Formula  Case  Functional  Remark  Result
hydroxylated monoclinic HfO2(-111), with 2.3 terminal OH and 2.3 bridging OH per nm²  reaction O-H* + O-SiH(NMe2)2* → (O)2SiH(NMe2)* + HNMe2 (later ligand exchange; following O-H* + SiH(NMe2)3 → O-SiH(NMe2)2* + HNMe2; the grafted Si is bonded to one O of the surface), 1.31 nm² cell  HSE06-D3(BJ)//r2SCAN+rVV10  -  calculated thin-slab band gap with surface states for the starting surface 4.57 eV; top of the slab's occupied states referenced to vacuum before the step -5.86 eV; slab LUMO energy relative to vacuum before the reaction step -1.28 eV
clean Cu2O(111) surface  etch step SF4(g) → F (on 1 Cu) + SF3 (on 1 O), with the surface's Cu-Cu, Cu-Cu, Cu-Cu, Cu-Cu and Cu-Cu formed, and Cu-Cu, Cu-Cu, Cu-Cu, Cu-Cu and Cu-Cu parted (SF4 breaking its S-F bond), simulation box with 1.24 nm² in-plane area  r2SCAN+rVV10  the reference surface relaxed to a lower form; the surface is metastable, as it has a lower form  calculated electronic band gap of the thin slab prior to the step, with surface states included 0.85 eV; calculated post-reaction thin-slab bandgap (products adsorbed, surface states included) 0.88 eV
clean hexagonal La2O3(0001)  etch step *LaF + HF(g) → *LaF-F + H (on 1 O) (HF splitting its H-F bond; once the site has reacted with 1 HF), simulation box with 1.20 nm² in-plane area  r2SCAN+rVV10  -  calculated electronic band gap of the thin slab prior to the step, with surface states included 4.29 eV; calculated post-reaction thin-slab bandgap (products adsorbed, surface states included) 4.30 eV
hydroxylated α-phase Al2O3(0001) at 15.3 bridging OH per nm²  reaction O-Al(iBu)2* + H2O → O-Al(iBu)(OH)* + isobutane (co-reactant's ligand exchange; following O-H* + Al(iBu)3 → O-Al(iBu)2* + isobutane; the grafted Al is bonded to one O and one OH of the surface), simulation box cross-sectional area: 1.37 nm2  r2SCAN+rVV10  -  calculated thin-slab band gap with surface states for the starting surface 3.97 eV; calculated thin-slab band gap including surface states at the transition state 3.86 eV; calculated band gap of the thin slab after the reaction step (surface states included, any gas-phase product removed) 4.63 eV